First-principles data

* a-InGaZnO (In:Ga:Zn = 3:1:2), O atom (bonded to 2 In and 1 Ga; 3.15 Å from the defect) at two interstitial H from a split H2 (charge 0; as one H on metal and a hydroxyl; the metals nearest to either H are Zn at 1.6 Å, Zn at 1.9 Å, Ga at 2.3 Å, Zn at 2.5 Å and In at 2.7 Å): HSE06 on r2SCAN geometries (remark: such values missed their lab check; a learned potential made the glass; includes a lasting rearrangement of the glass) NQCC C_Q for ¹⁷O 4.06 MHz
* intermediate in the gas-phase ligand-exchange reaction NiCl$_{2}$ + Al(C$_{2}$H$_{5}$)$_{3}$ → Ni(C$_{2}$H$_{5}$)Cl + Al(C$_{2}$H$_{5}$)$_{2}$Cl, triplet electronic state, with both the bonds the reaction breaks and those it forms: r2SCAN-D4//ωB97X-D3(BJ) (remark: not checked against measurements) H − H(separated reactants) at 298 K -172.7 kJ/mol
* elementary step Ta(CH$_{3}$)$_{3}$Cl$_{2}$* → Ta(CH$_{2}$)(CH$_{3}$)$_{2}$Cl$_{2}$* + H* on Al$_{3}$Ta(110) (Al termination) with CH$_{3}$ pre-adsorbed at 7.2 per nm², in-plane cell area 1.4 nm²: harmonic transition-state theory on r2SCAN+rVV10//rev-vdW-DF2 (remark: the same calculation in rev-vdW-DF2 missed its lab check on clean surfaces' barriers; the layer has a lower arrangement that the search missed; a lower path may have been missed; may be too fast, as any rise to the separated fragments isn't counted) base-10 logarithm of the forward reaction rate constant in s⁻¹ at 200 °C -5.5, base-10 logarithm of the forward reaction rate constant in s⁻¹ at 300 °C -2.5, base-10 logarithm of the forward reaction rate constant in s⁻¹ at 400 °C -0.4, log10 of the probability of reaction per impinging gas molecule at 300 °C, provided the layer does not block it -16.2
* t-phase ZrO$_{2}$ (space group P42/nmc) with 3.12 cation% Si and 3.12 cation% Ti, cell and ions relaxed to zero stress, single Zr$_{30}$SiTiO$_{64}$ SQS cell: DFT-PBEsol (remark: the same calculation in r2SCAN+rVV10 missed its lab check; the polar phase is strongly distorted) total energy difference with respect to the polar Pca2_1 polymorph -14.9 meV per formula unit
* sapphire (Al$_{2}$O$_{3}$), Mo$_{Al}$ center, charge 0, spin 3/2, about C3 symmetry, nucleus: Al with 6 O at 1.84 to 2.02 Å, 2.7 Å from the atom with the most spin: hybrid DFT (HSE06) (remark: the isotropic part lacks core polarization) isotropic hyperfine parameter a for ²⁷Al -2.29 MHz, ²⁷Al dipolar hyperfine coupling b (A$_{∥}$ = a$_{iso}$ + 2b) 0.72 MHz
* hydroxylated α-cristobalite SiO$_{2}$(101) (single silanols, 4.9 OH/nm²), reaction O-AlMe(OH)* + H2O → O-Al(OH)2* + CH4 (co-reactant's ligand exchange; following O-H* + AlMe3 → O-AlMe2* + CH4 and then O-AlMe2* + H2O → O-AlMe(OH)* + CH4; the grafted Al is bonded to one O and one OH of the surface), in-plane supercell area of 1.63 nm²: HSE06-D3(BJ)//r2SCAN+rVV10 with a CCSD(T) cluster correction (remark: not checked against measurements; includes a rearrangement of the surface) E$_{ads}$ before reaction (negative = bound) -1.03 eV
* anion-site S-doped P21/c monoclinic HfO$_{2}$ at 3.12% of anion sites, fully relaxed Hf$_{32}$O$_{62}$S$_{2}$ supercell: hybrid DFT (HSE06) (remark: not checked against measurements) calculated E$_{g}$ (counting any defect levels) 4.08 eV
* second transition state in the aqueous cleavage of the Si-C bond of SiF3-CH=CH2 (a cluster model of a low-k film, as made or after a plasma) by HF2⁻, 3 further explicit waters, etchant at 1 mol/L, associative path; at this point: Si-F forms and H transfer: ωB97M-V/SMD//B3LYP-D4 Wiberg bond index of the Si–C bond to the leaving group 0.71, IAO atomic charge at the Si centre 1.91 e, IAO atomic charge on the departing C atom -0.60 e, Wiberg bond index of the forming Si–F bond 0.20
* Co(0001) (clean surface), S atom (bonded to 2 H, and to 2 Co of the surface) of intact adsorbed H2S, adsorbed at a surface density of 1.19 × 10¹⁴ per cm²: r2SCAN+rVV10 (remark: at best metastable, as a reacted form is lower) r(S-H) 1.36 Å, interatomic distance of the S-Co bond (adsorbate to substrate) 2.21 Å, height along the surface normal, measured from the adsorbate-free slab's topmost heavy atom 1.9 Å
* amorphous In-Ga oxide (In:Ga = 1:2), O atom (neighbours Ga at 1.82 Å (which has 4 O), In at 2.06 Å (5 O), In at 2.12 Å (6 O)), defect-free, quenched sample 6, 1 eV broadening, energy scale calibrated to ZnO's measured peak: LAK with a full core hole on r2SCAN geometries (remark: such values missed their lab check; a learned potential made the glass) oxygen K-edge XAS onset (0.25 Mb cross-section threshold) 532.19 eV, normalized first moment of the O K-edge XAS spectrum over 528–548 eV 538.43 eV, energy of the sole O K-edge XANES peak 535.1 eV
* reaction AlH3(N(CH3)3)* → AlH3* + N(CH3)3* on Al-terminated θ-CuAl2(001) precovered with 2.2 hfac per nm², 1.83 nm² cell, hfac: hexafluoroacetylacetonate: r2SCAN+rVV10//rev-vdW-DF2 (remark: the same calculation in rev-vdW-DF2 missed its lab check on clean surfaces' barriers; the layer has a lower arrangement that the search missed; the surface itself rearranges; counts from the reactant's rearranged layer; the search may have missed a lower arrangement of the layer; no saddle, and the path may rise further) maximum energy along the proposed reaction path, relative to the gas-phase reactant -1.36 eV
* the reaction CuO(Cp)* → CuO* + (Cp)* on Cu(111): rev-vdW-DF2 copper-carbon distance in the activated complex (bond being broken) 2.83 Å, magnitude of the TS imaginary frequency with the slab atoms held fixed 68 cm^-1, q$_{Bader}$(ads) at the TS -0.91 e, ΔE$_{ZPE}$‡ for the forward reaction -0.03 eV
* interstitial oxygen close to the interface of o-Hf$_{0.5}$Zr$_{0.5}$O$_{2}$(100) with amorphous SiO$_{2}$, 1.0 Å into the amorphous SiO2 from interface 2, bonded to 1 O at charge +2, bonded to 1 Hf + 1 Si at charge -2, Fermi level at the VBM of orthorhombic Hf0.5Zr0.5O2, against O2 molecules: hybrid DFT (HSE06) (remark: one site in one model; includes a wider rearrangement of the stack; the defect moves or rebonds away from this site; its depth differs with its charge; not checked against measurements) E$_{form}$(q = +2) -4.33 eV, E$_{form}$(q = -1) 3.61 eV, E$_{form}$(q = -2) 5.14 eV
* amorphous Al2SiO5, reaction Si-O + HCl → Si-Cl + H-O of one molecule with one Si-O bond, at one 1.61 Å bond picked as typical, with the attacked Si bonded to 4 O, and the leaving O to 2 Si at an angle of 144° to the bond: PBE0-D3(BJ) on r2SCAN+rVV10 geometries (remark: barely checked against measurements; a learned potential made the glass; other bonds change too; probably about 0.2 eV too low, to judge by coupled cluster on molecules; the search is unsure in glasses with a metal; includes a lasting rearrangement of the glass) energy of the activated complex relative to the free gas and the bare glass 2.40 eV
* amorphous In-Zn oxide (In:Zn = 1:5), O atom (bonded to 3 In and 1 Zn; 3.08 Å from the defect) at interstitial H (charge -1; as a hydroxyl; nearest metals Zn at 2.4 Å, Zn at 2.5 Å, Zn at 2.7 Å, Zn at 2.8 Å and In at 2.8 Å): HSE06 on r2SCAN geometries (remark: such values missed their lab check; a learned potential made the glass; it may ionize in a larger cell; metals trap two of the electrons, and in HSE06 such forms are almost never as stable as charge +1; includes a lasting rearrangement of the glass) NQCC C_Q for ¹⁷O -2.53 MHz
* ferroelectric o-phase (Pca21) Hf$_{0.5}$Zr$_{0.5}$O$_{2}$ (001) layer between two grounded N-terminated TiN (111) contacts, 10 cation monolayers, chemically ordered, rocksalt TiN epitaxially strained to the ferroelectric, atomically sharp interfaces, monodomain, P referenced to the Fm-3m fluorite phase: RPBE on r2SCAN+rVV10 geometries (remark: the same calculation in HSE06 missed its lab check; an electrode reconstructed) electron Schottky barrier height with polarization pointing away from the interface 2.35 eV, E$_{C}$ − E$_{F}$ at the interface that the polarisation points towards 3.92 eV, p-type Schottky barrier with polarisation pointing away from the interface 1.82 eV, Φ$_{p}$ (P pointing toward the interface) 0.25 eV